Calculated properties

* Tl3ScSi2Te6 (P-31c): r2SCAN+rVV10 magnetic moment per atom 0.00 μB/atom